Calculated properties

CaFe2B2 (space group I4/mmm) was studied in GGA-PBEsol, where its mean atomic volume equals 13 Å^3/atom.
Mo6Ni7 (space group R-3m) (+3% uniaxial strain along [1-100], other dimensions held) was studied in EAM (force field), where its elastic strain energy equals 10.91 meV/atom and its uniaxial stress σ (positive in tension) equals 8.542 GPa.
Zn3SnPb2As3Sb3 (space group Cm) was studied in PET-MAD-S 1.6 (machine-learned potential), where its ΔE_f equals -0.1 eV/atom.
HfZr4In (space group Cmmm) was studied in PET-MAD-S 1.6 (machine-learned potential), where its bulk elastic modulus equals 87 GPa.